Calculated properties

compound & space group & method & E_surf [J m-2] & electron work function [eV] \\
\hline
Zr₁₀Ir₃Pt₃ & P-62m, no. 189 & r²SCAN, for its lowest face & 1.66 & 3.90 \\
Th₃Co₂Si₃ & Cmcm, no. 63 & r²SCAN, for its lowest face & 1.10 & 3.10 \\
TaZn2Ga & P4/mmm & r²SCAN, for its lowest face & 1.65 & 4.71 \\
NbO & Pm-3m, no. 221 & r²SCAN, for its lowest face & 1.67 & 3.13 \\
Zr₃Si₂ & P4/mbm, no. 127 & r²SCAN, for its lowest face & 1.96 & 3.94 \\
La₅Bi₃ & P6₃/mcm, no. 193 & r²SCAN, for its lowest face & 0.72 & 2.87 \\
ThSbSe & P4/nmm, no. 129 & r²SCAN+rVV10, for its lowest face & 0.76 & 3.44 \\
Sc₄In₂O & I4/mmm, no. 139 & r²SCAN, for its lowest face & 0.77 & 3.62 \\
Zr₄N₅ & C2/m, no. 12 & r²SCAN, for its lowest face & 1.29 & 3.17 \\
CaCu₂Si₂ & I4/mmm, no. 139 & r²SCAN+rVV10, for its lowest face & 1.40 & 3.99 \\
HfSn & P2₁3, no. 198 & r²SCAN+rVV10, for its lowest face & 1.41 & 4.53 \\
ZrTaN & P4/nmm, no. 129 & r²SCAN, for its lowest face & 1.77 & 2.88 \\